DFT results

Calculations on the gas-phase dissociative electron attachment e⁻ + Hf(OH)3 → Hf(OH)2⁻ + OH with B2GP-PLYP-D3(BJ)//ωB97X-D3(BJ) (remark: not checked against measurements) yield a 0 K thermochemical limit for the reaction of 5.31 eV. Calculations on the gas-phase dissociative ionization e⁻ + Te(vinyl)Cl → TeCl⁺ + C2H3 + 2 e⁻ with ωB97M-V//ωB97X-D3(BJ) (remark: not checked against measurements) yield a 0 K thermochemical limit for the reaction of 11.46 eV. With CCSD(T)//ωB97X-D3(BJ), we obtain for the gas-phase dissociative electron attachment e⁻ + GeFBr3 → GeFBr2⁻ + Br (remark: not checked against measurements) a 0 K thermochemical limit for the reaction of -0.64 eV. Calculations on the gas-phase dissociative ionization e⁻ + Ga(acac)3 → Ga(acac)2 + acac⁺ (rearranged) + 2 e⁻ (acac: acetylacetonato) with B2GP-PLYP-D3(BJ)//ωB97X-D3(BJ) (remark: not checked against measurements) yield a 0 K thermochemical limit for the reaction of 12.76 eV. Calculations on the gas-phase ion-pair formation e⁻ + 4-CF3C6H4NH2 → C7H4F3⁺ (SMILES FC(F)(F)c1cc[c]cc1) + NH2⁻ + e⁻ (parent molecule: 4-(trifluoromethyl)aniline) with r²SCAN-D4//ωB97X-D3(BJ) (remark: not checked against measurements) yield a 0 K thermochemical limit for the reaction of 12.44 eV. With r²SCAN-D4//ωB97X-D3(BJ), we obtain for the gas-phase ion-pair dissociation e⁻ + CH2=CHCN → CH2CCN⁺ + H⁻ + e⁻ (parent molecule: acrylonitrile) (remark: not checked against measurements) a 0 K thermochemical limit for the reaction of 12.83 eV. With CCSD(T)//ωB97X-D3(BJ), we obtain for the gas-phase dissociative electron attachment e⁻ + Si(OH)(OEt) → Si(OH) + OEt⁻ (remark: not checked against measurements) a 0 K thermochemical limit for the reaction of 3.20 eV. With B2GP-PLYP-D3(BJ)//ωB97X-D3(BJ), we obtain for the gas-phase dissociative electron attachment e⁻ + BMe(OH) → BMe + OH⁻ (remark: not checked against measurements) a 0 K thermochemical limit for the reaction of 3.50 eV.